Computed values

## single copper adatom on copper (111) with tantalum on a quarter of the top-layer lattice sites
DFT-PBEsol results
remark: not checked against measurements; the added element's arrangement is assumed
E_d (hopping, easiest direction): 0.322 eV
exchange diffusion barrier with a surface atom: 0.449 eV